{"formula": "Ti3MoAl2N2", "sg": "P3m1", "xc": "WC", "remark": "doubtful: it includes the strain energy of another functional's geometry", "E_f [eV atom⁻¹]": -1.07}
{"formula": "tetragonal LiAlGe", "sg": "I4_1md", "xc": "PET-OMat-S (machine-learned potential)", "E_f [eV atom⁻¹]": -0.05}
{"formula": "tetragonal Ti2CuAl", "sg": "P4/mmm", "xc": "PET-OMAD-S (machine-learned potential)", "E_f [eV atom⁻¹]": -0.24}
{"formula": "cubic W3Ag", "sg": "Pm-3m", "xc": "PET-MAD-S 1.6 (machine-learned potential)", "E_f [eV atom⁻¹]": 0.66}
{"formula": "tetragonal Na2HgO2", "sg": "I4/mmm", "xc": "SevenNet-0 (machine-learned potential)", "E_f [eV atom⁻¹]": -1.10}
{"formula": "rhombohedral Ir3Sn2S2", "sg": "R-3m", "xc": "SevenNet-l3i5 (machine-learned potential)", "E_f [eV atom⁻¹]": -0.20}
{"formula": "trigonal ordered Mg0.5Zn0.5O", "sg": "P3m1", "xc": "r2SCAN", "E_f [eV atom⁻¹]": -2.30}
{"formula": "trigonal GaAlBP3", "sg": "P3m1", "xc": "PBEsol", "E_f [eV atom⁻¹]": -0.23}
{"formula": "rhombohedral Ti2CN", "sg": "R3m", "xc": "PBEsol", "E_f [eV atom⁻¹]": -0.90}
{"formula": "L12 NbRh3", "xc": "PBE", "E_f [eV atom⁻¹]": -0.54}
{"formula": "rhombohedral Al4P3N", "sg": "R3m", "xc": "r2SCAN", "E_f [eV atom⁻¹]": -0.71}
{"formula": "orthorhombic MoTiGe2Si2", "sg": "F222", "xc": "PBEsol", "E_f [eV atom⁻¹]": -0.46}